Crystal  Case  Theory  Remark  Al 2p3/2 BE (vs. E_vac of the adsorbate-free surface, one-point calibration to experiment) [eV]
clean α-Al2O3(0001) slab  surface Al atom (bonded to 5 O; 0.7 Å below the adsorbate-free surface's top heavy atom) beside reacted GaMe3 (split into CH3Ga (on O) and 2 × CH3 (on Al)), surface coverage 0.73 nm⁻²  r2SCAN ΔSCF on r2SCAN+rVV10 geometries  its lab check passed, but had no case like this; its calibration, in a metal, may not carry over; other products may be lower  78.63